First-principles data

Formula; System; Functional; Remark; Trap energy ET − Ev in Si0.75Ge0.25 band-edge reference, vertical transition -1 → -2 [eV]; E_rel (q: -1 → -2, after the vertical transition) [eV]; Trap energy ET − Ev in Si0.75Ge0.25 band-edge reference, vertical transition -2 → -1 [eV]; E_rel (q: -2 → -1, after the vertical transition) [eV]; Mass-weighted distortion ΔQ (-1/-2) [amu^½ Å]
near-interface V_Si for HfO2/SiO2 on Si0.75Ge0.25(001) with the in-plane lattice constant of Si; 3.1 Å deep in Si0.75Ge0.25, measured from interface 4 (lower (001) face of Si0.75Ge0.25 against SiO2), 2 Ge + 2 Si neighbours; HSE06; "one site in one model; not converged with the cell's size; this method missed its lab check"; 0.85; 0.18; 0.32; 0.35; 6.1